Calculated properties

HSE06+D3 predicts that CsGaAl2As2Te2 (R3m) has a calculated band gap E_g of 0.00 eV.

HSE06 hybrid DFT gives KBa3SiS3 (I-43m) a calculated band gap E_g of 1.93 eV.

r²SCAN+rVV10 predicts that Cu₂CdSi₂P₄ (I4̄, No. 82) has a calculated band gap E_g of 0.93 eV.

HSE06 hybrid DFT gives Ca₂As₂O₅ (Pnma, No. 62) a calculated band gap E_g of 3.91 eV.

HSE06 hybrid DFT gives Ca₆Sn₂O (Fm3̄m, No. 225) a calculated band gap E_g of 0.65 eV.

r²SCAN+U+rVV10 predicts that Bi₂Sb₃Te₅ (Pm, No. 6) has a calculated band gap E_g of 0.00 eV.

HSE06 hybrid DFT gives InAs₃O₉ (P1̄, No. 2) a calculated band gap E_g of 4.89 eV.

HSE06 hybrid DFT gives pyrochlore Y₂Ti₂O₇ a calculated band gap E_g of 4.50 eV.

HSE06 hybrid DFT gives Al32O45 (R32) a calculated band gap E_g of 0.00 eV.

HSE06 hybrid DFT predicts that KCuGeS₃ (P222₁, No. 17) has a calculated band gap E_g of 2.20 eV.

HSE06 hybrid DFT predicts that Sc₃TiRh₄SbTe₃ (P4̄3m, No. 215) has a calculated band gap E_g of 1.23 eV.

HSE06 hybrid DFT gives ordered W₀.₅Mo₀.₅O₃ (P4̄3m, No. 215) a calculated band gap E_g of 2.64 eV.

HSE06 hybrid DFT gives CsLa₈Zn₄Si₃AsO₉ (P2₁/m, No. 11) a calculated band gap E_g of 0.47 eV.

r²SCAN+rVV10 predicts that Be₈Se₉ (Cm, No. 8) has a calculated band gap E_g of 0.45 eV.

r²SCAN+rVV10 predicts that NiFeZr8Ru7Te8 (F-43m) has a calculated band gap E_g of 0.43 eV.

r²SCAN+rVV10 predicts that PaCu₂As₂ (C2/m, No. 12) has a calculated band gap E_g of 0.00 eV.